Within r²SCAN+rVV10, Ti3Al7(110) surface [C2/m] (3.7 Å thin film) is found to have a density of states within about 0.2 eV of the Fermi level of 0.662 states/eV per atom.
A slab model of the (001) surface of ThC (around 8 angstroms thick, outermost thorium swapped out for niobium) was studied in r2SCAN, where its density of states within about 0.2 eV of the Fermi level equals 0.506 states/eV per atom.
Within PBEsol, a slab model of the (110) surface of HfIrSn (around 9 angstroms thick, outermost iridium swapped out for ruthenium) is found to have a density of states within about 0.2 eV of the Fermi level of 0.864 states/eV per atom.
The (110) surface of SrGa2Al [Pnma] (9.1 Å film) was studied in r²SCAN+D3(BJ), where its density of states within about 0.2 eV of the Fermi level equals 0.413 states/eV per atom.
Within LDA, a slab model of the (010) surface of Au6Ag5Sn (thickness ≈ 9 Å, indexed as {11-20} in the underlying hexagonal cell, Pd substituted for the outermost Ag) (remark: doubtful) is found to have a density of states within about 0.2 eV of the Fermi level of 0.367 states/eV per atom.
ZrPtGa2(001) surface [Pnma] (14.8 Å thin film) was studied in PBEsol, where its density of states within about 0.2 eV of the Fermi level equals 0.449 states/eV per atom.
Within HSE06, the (110) surface of FeCo5Ga4 [P4/mmm] (6.0 Å film) is found to have a density of states within about 0.2 eV of the Fermi level of 0.197 states/eV per atom, a spin polarisation near the Fermi level of 19.61 % and a largest spin moment on one atom of 3.342 μB.
A slab model of the (10-10) surface of ordered Zr0.5Ti0.5Mn2 (slab thickness of about 12 Å) was studied in PBEsol, where its density of states within about 0.2 eV of the Fermi level equals 1.288 states/eV per atom.
Within EV93, Mg2Sn5(101) surface [P4/mbm] (7.7 Å thin film) is found to have a density of states within about 0.2 eV of the Fermi level of 0.456 states/eV per atom.
Within WC, MnRhPtAl [F-43m] is found to have a density of states within about 0.2 eV of the Fermi level of 0.513 states/eV per atom, a mean Fermi velocity of 4.376 10⁵ m/s, a spin polarisation near the Fermi level of -17.35 % and a largest spin moment on one atom of 3.560 μB.
Within N12, a 2D sheet of TaSn3S4Se4 [Pm] (number of layers: 3) (remark: doubtful) is found to have a density of states within about 0.2 eV of the Fermi level of 0.237 states/eV per atom.
Within HSE06, a slab model of the (001) surface of NbV6Mo2 (thickness ≈ 9 Å, indices referred to the ordered cell) is found to have a density of states within about 0.2 eV of the Fermi level of 0.943 states/eV per atom.
Within r2SCAN, the (10-11) surface of Mn2Te3 [P63/mcm] (6.1 Å film) is found to have a density of states within about 0.2 eV of the Fermi level of 0.474 states/eV per atom, a spin polarisation near the Fermi level of 10.77 % and a largest spin moment on one atom of 3.835 μB.
Within HSE06, MgTi4Rh5(110) surface [P4/mmm] (6.6 Å thin film) (remark: doubtful) is found to have a density of states within about 0.2 eV of the Fermi level of 0.390 states/eV per atom.
YPt2Al(10-10) surface [P63/mmc] (7.5 Å thin film) was studied in r2SCAN (remark: doubtful), where its density of states within about 0.2 eV of the Fermi level equals 0.478 states/eV per atom.
InSn3(0001) surface [P63/mmc] (8.2 Å thin film) was studied in r2SCAN (remark: doubtful), where its density of states within about 0.2 eV of the Fermi level equals 0.597 states/eV per atom.
Within r2SCAN, ordered Ge2.5Si1.5C(100) surface [Imm2] (3.6 Å thin film) is found to have a density of states within about 0.2 eV of the Fermi level of 0.172 states/eV per atom.
MnFePtNi3 [P4mm] was studied in r2SCAN, where its density of states within about 0.2 eV of the Fermi level equals 0.842 states/eV per atom, its spin polarisation near the Fermi level equals -59.17 % and its largest spin moment on one atom equals 3.653 μB.
Within PBEsol, UIrSi3 [I4mm] is found to have a density of states within about 0.2 eV of the Fermi level of 1.378 states/eV per atom, a spin polarisation near the Fermi level of 66.64 % and a largest spin moment on one atom of 1.910 μB.
A 2D sheet of ZrTiSe2Te2 [P2/m] (number of layers: 3) was studied in TASK, where its density of states within about 0.2 eV of the Fermi level equals 0.158 states/eV per atom.
A slab model of the (100) surface of Mg3Si2 (around 8 angstroms thick, outermost magnesium swapped out for lithium) was studied in PBEsol+D3(BJ), where its density of states within about 0.2 eV of the Fermi level equals 0.346 states/eV per atom.
Within PBEsol, HfTa4C5 [I4/m] is found to have a density of states within about 0.2 eV of the Fermi level of 0.287 states/eV per atom.
Within r2SCAN, Ca3Cu2O5 [Immm] is found to have a density of states within about 0.2 eV of the Fermi level of 0.222 states/eV per atom.
TaAlB(001) surface [Cmcm] (6.2 Å thin film) was studied in r²SCAN+SOC, where its density of states within about 0.2 eV of the Fermi level equals 0.366 states/eV per atom.
The (11-20) surface of In4GaTe3Se2 [R-3m] (8.4 Å film) was studied in PBEsol, where its density of states within about 0.2 eV of the Fermi level equals 0.321 states/eV per atom.
Sc5Co2In4(100) surface [Pbam] (11.2 Å thin film) was studied in LDA, where its density of states within about 0.2 eV of the Fermi level equals 0.716 states/eV per atom.
The (110) surface of VPtGa [I4mm] (7.8 Å film) was studied in r2SCAN, where its density of states within about 0.2 eV of the Fermi level equals 0.797 states/eV per atom.
The (010) surface of La6NSe3S2 [C2/m] (12.3 Å film) was studied in HSE06, where its density of states within about 0.2 eV of the Fermi level equals 0.356 states/eV per atom.
Within r²SCAN+D3(BJ), a 2D sheet of SnAsSe3 [R3m] (1-layer) is found to have a density of states within about 0.2 eV of the Fermi level of 0.501 states/eV per atom.
The (11-20) surface of Ca2Mg2Cu [R-3m] (7.8 Å film) was studied in r2SCAN, where its density of states within about 0.2 eV of the Fermi level equals 0.786 states/eV per atom.
YNi2Zn(001) surface [Pmma] (6.5 Å thin film) was studied in PBEsol, where its density of states within about 0.2 eV of the Fermi level equals 0.618 states/eV per atom.
Within r2SCAN, HfCrSi(010) surface [Pnma] (5.1 Å thin film) (remark: doubtful) is found to have a density of states within about 0.2 eV of the Fermi level of 0.683 states/eV per atom, a spin polarisation near the Fermi level of 38.61 % and a largest spin moment on one atom of 3.475 μB.